the Ba-Ni-Cu compound Ba2NiCu2 [R-3m] was studied in r2SCAN+rVV10, where its magnetic moment per atom equals 0.00 μB per atom.